Computed values

At the rev-vdW-DF2 level, Al(Me-amd)(CH3)* on Al-terminated NiAl(100) (Me-amd: N,N'-dimethylacetamidinate) shows a work function change on adsorption (one adsorbate per 1.0 nm²) of -0.49 eV and a highest harmonic wavenumber of the adsorbate of 2999 cm-1. At the rev-vdW-DF2 level, adsorbed Al(CH3)Cl on Al-terminated Al3Ta(110) carrying 9.3 pre-adsorbed C per nm² (1.4 nm² cell) (remark: the surface itself rearranges; the layer rearranges into a higher form than its reference, and a lower one may exist; an adsorbed state may be short-lived; the layer has a lower arrangement that the search missed; the search may have missed a lower arrangement of the layer; may include a further rebuilding of the surface) shows a work function change on adsorption of 0.21 eV and a highest harmonic wavenumber of the adsorbate of 3018 cm-1. According to rev-vdW-DF2, TiF4 adsorbed on Al-terminated Al3Ti(110) precovered with 7.1 CH3 per nm² (1.4 nm² cell) (remark: the surface itself rearranges; the layer rearranges into a lower form than its reference; an adsorbed state may be short-lived; the layer has a lower arrangement that the search missed; the search may have missed a lower arrangement of the layer; the layer is metastable) has a work function change on adsorption of 0.15 eV and a highest harmonic wavenumber of the adsorbate of 641 cm-1. At the r²SCAN+rVV10 level, GeH4 adsorbed on the clean Ti(0001) surface (coverage 0.84 per nm², reacted: split into GeH (on Ti) and 3 × H (on Ti), 3 Ge-H bonds opened) (remark: the slab's magnetism is unchecked; the slab's magnetism is probably much exaggerated) shows a work function change on adsorption of 0.20 eV and a magnitude of the adsorbate's Hirshfeld spin moment of 0.01 μB. According to rev-vdW-DF2, adsorbed MoO2 on Mo(110) with preadsorbed C at 7.1 atoms/nm² (1.12 nm² cell) (remark: the surface itself rearranges; the layer has a lower arrangement that the search missed; the search may have missed a lower arrangement of the layer; may include a further rebuilding of the surface) has a work function change on adsorption of 0.12 eV. At the r²SCAN+rVV10 level, TaCl5 adsorbed on the clean Al(111) surface (coverage 0.91 per nm², intact) shows a work function change on adsorption of 1.24 eV.